Simulation summary

DFT-HSE06 gives cubic SrRuO3 (Pm-3m) a max. atomic spin moment m$_s$ of 1.376 μ_B. When SrRuO3 (perovskite, Pnma) is measured, the ordered moment is 1.4 μB (for Ru, neutron diffraction).
DFT-PBE gives orthorhombic CaCoSb (calcium cobalt antimonide) (Pmc2$_1$, No. 26) a max. atomic spin moment m$_s$ of 0.700 μ_B.